Computed values

- tetragonal YScV2O8 (space group I-4m2): HSE06 (remark: doubtful: it includes the strain energy of another functional's geometry) ΔE_mix vs. I41/amd YVO4 and I41/amd ScVO4 15.42 meV atom⁻¹